DFT results

At the mBEEF level, YHfGe (space group No. 129) shows a near-Fermi-level density of states (DOS, window half-width ≈ 0.4 eV) of 0.712 states/eV per atom.
At the MS-B86bl level, Ta-site Bi in Sr₃Ta₂O₇ (space group No. 139) (1 in 4) shows a near-Fermi-level density of states (DOS, window half-width ≈ 0.4 eV) of 0.275 states/eV per atom.
According to PET-MAD-S 1.6 (machine-learned potential), Ga₆S₆TeSe₂ (space group No. 12) (remark: doubtful: it includes the strain energy of another functional's geometry) has a ΔH_mix relative to Ga₂S₂Te (R3̄m) and Ga₂S₂Se (R3̄m) of 13.75 meV per atom.
According to HISS, NaGaAs (space group No. 12) has a calculated bandgap of 0.9 eV.
At the PBEsol+DMFT level, the (101̄0) facet of NaRhS₂ (space group No. 164) (9.3 Å film) shows a largest long-lived d-shell local moment in the paramagnetic state of 0.034 μB and a largest instantaneous d-shell moment m_inst of 1.175 μB.
At the hybrid DFT (HSE06) level, the (100) facet of TaNb₂Ge₂ (space group No. 127) (3.4 Å film) shows a near-Fermi-level density of states (DOS, window half-width ≈ 0.2 eV) of 0.682 states/eV per atom.
At the HISS level, the (010) facet of CsSnSb (space group No. 12) (8.9 Å film) shows a calculated smallest direct gap of 0.886 eV.
According to DFT (r2SCAN), CaIn₆Ga (space group No. 123) has a unit-cell parameter a of 6.818 angstrom and a lattice constant c of 4.363 angstrom.